- amorphous In-Ga oxide (In:Ga = 3:1), O atom (bonded to 2 In and 1 Ga; 3.09 Å from the defect) at interstitial H (charge -1; as a hydroxyl; nearest metals In at 2.6 Å, In at 2.7 Å, In at 2.8 Å, In at 2.9 Å and In at 3.1 Å): LAK on r²SCAN geometries (remark: such values missed their lab check; a learned potential made the glass; it may ionize in a larger cell; metals trap two of the electrons, and in HSE06 such forms are almost never as stable as charge +1) ¹⁷O C_Q 4.32 MHz
- SiH<sub>2</sub>I(ads) → SiHI(ads) + H(ads) on TiSi(210) (Si termination, b < c < a setting): harmonic transition-state theory on RPBE//rev-vdW-DF2 log10 k<sub>fwd</sub> (s⁻¹) at 200 °C 8.9, log10 k<sub>fwd</sub> (s⁻¹) at 300 °C 9.6, log10 k<sub>fwd</sub> (s⁻¹) at 400 °C 10.1, log10 of the reverse rate constant in s⁻¹ at 300 °C, per site at unit coverages 11.1
- hydroxylated wz-ZnO(0001) with 5.6 bridging OH per nm², reaction O-H* + MoO2Cl2 → O-MoO2Cl* + HCl (first ligand exchange), surface supercell of 1.08 nm²: RPBE//r²SCAN+rVV10 (remark: r2SCAN+rVV10 missed its lab check on barriers; a higher saddle may lie on the way; a more strongly bound state lies off this path; other bonds change too; the polar slab has an unscreened field) transition-state energy relative to the adsorbed state 1.13 eV, overall reaction barrier, maximum energy rise from any state to a subsequent state, including product desorption 1.13 eV
- SF6 adsorbed on bare β-Ga2O3(010), coverage 0.73 per nm², intact: ωB97M-V//r²SCAN+rVV10 (remark: not checked against measurements; the surface is metastable, as it has a lower form) energy of adsorption, negative when adsorption is favorable -0.44 eV
- Σ3 [1-10] asymmetric tilt grain boundary joining the (110) and (114) planes in rocksalt MgO: DFT (r2SCAN) largest cavity radius, center to nearest nucleus 2.01 angstrom
- CH<sub>3</sub>NH(ads) → CH<sub>2</sub>NH(ads) + H(ads) on NiSi(111) with mixed Ni/Si termination: optB88-vdW//rev-vdW-DF2 (remark: the same calculation in rev-vdW-DF2 missed its lab check; the barrier may be too low, as DFT didn't follow the whole path) E<sub>TS</sub> − E<sub>IS</sub>, with the adsorbed reactant as initial state 0.97 eV
- gallium nitride, F–F defect pair (F<sub>N</sub>–F<sub>N</sub>), lowest formation energy configuration for each q: DFT (r2SCAN) (remark: not checked against measurements) defect relaxation volume in charge state +2 at E<sub>F</sub> = E<sub>VBM</sub> 11.6 Å3, relaxation volume for q = +2, E<sub>F</sub> at the CBM 23.0 Å3, strain derivative of the defect formation energy, dE_f/dε, for biaxial tension in the (001) plane, q = +2, E<sub>F</sub> at the VBM -300 meV/%, lowest slope of formation energy vs. tensile strain among defect orientations, uniaxial stress along [100], charge +2, Fermi level at the valence band maximum -183 meV/%, upper limit over orientations of the formation energy vs. tensile strain slope, uniaxial stress along [100], charge +2, Fermi energy at the valence band edge -58 meV/%
- m-hafnia, Mo interstitial (Mo<sub>i</sub>), N↑ − N↓ equivalent to 1 μB at q = +3 and 2 μB at q = +2, higher-lying local minimum at q = +2: HISS (remark: a lower electronic state was found; such barriers missed their lab check, and real ones can be far lower) classical electron trapping barrier from configuration-coordinate potential energy curves, defect charge +3 before capture 0.91 eV, ΔE<sub>b</sub> for e⁻ capture (Marcus), initial charge state +3 0.32 eV